diamond cubic Si in Fd-3m, cubic, Ge_Si–N_Si pair, N↑ − N↓ equivalent to 1 μB at q = 0 and 0 μB at q = -1 by HISS (remark: such values missed their lab check) → vertical defect-to-conduction-band transition energy, initial charge -1 0.60 eV, vertical emission energy for radiative hole capture at charge state -1 0.82 eV, vertical photoionisation energy for hole release from charge state 0 1.40 eV
HfZrO4 in Pc, monoclinic, La_Hf defect, N↑ − N↓ equivalent to 2 μB at q = +1 and 1 μB at q = 0 by DD-r2SCAN (remark: the same atoms are lower as another defect; the host also self-traps holes; such values missed their lab check) → vertical photoionisation energy for hole release from charge state +1 2.41 eV
m-HfO2, Vac_O–H_i pair, O site with Hf coordination number 3 and average bond distance 2.08 Å, supercell moment 1 μB for charge +2, 0 μB for charge +1, metastable atomic arrangement for charge +2 by DD-r2SCAN (remark: one charge is never the lowest (negative U); the pair isn't bound at some charges; the host also self-traps holes; such values missed their lab check) → vertical photoionisation energy for hole release from charge state +2 1.87 eV
β-Si3N4, Al_Si–C_Si pair, N↑ − N↓ equivalent to 1 μB at q = -2 and 0 μB at q = -3 by DD-r2SCAN (remark: the pair isn't bound at some charges; such values missed their lab check) → vertical defect-to-conduction-band transition energy, initial charge -3 3.66 eV, vertical emission energy for radiative hole capture at charge state -3 3.29 eV
diamond-cubic Ge in Fd-3m, Bi on Ge's site next to C on Ge's site, net spin 1 μB at charge 0 and 0 μB at charge -1 by HSE (remark: such energies were too low in their lab check) → vertical defect-to-conduction-band transition energy, initial charge -1 0.27 eV, vertical emission energy for radiative hole capture at charge state -1 0.52 eV, vertical photoionisation energy for hole release from charge state 0 0.78 eV
bixbyite In2O3, Y_In defect, 6-fold O-coordinated In site, mean distance 2.19 Å, total magnetic moment 1 μB for q = +1 and 0 μB for q = 0 by HSE (remark: the host also self-traps holes; such energies were too low in their lab check) → vertical photoionisation energy for hole release from charge state +1 1.49 eV
β-Ga2O3, Be_Ga defect, 4-fold O-coordinated Ga site, mean distance 1.84 Å, total magnetic moment 1 μB for q = 0 and 0 μB for q = -1 by r²SCAN (remark: the host also self-traps holes; such energies were too low in their lab check) → vertical photoionisation energy for hole release from charge state 0 1.58 eV
hexagonal La2O3 in P-3m1, trigonal, N_O defect, N↑ − N↓ equivalent to 0 μB at q = +5 and 1 μB at q = +4 by r²SCAN (remark: an unsure charge correction; the host also self-traps holes; such energies were too low in their lab check) → vertical photoionisation energy for hole release from charge state +5 1.65 eV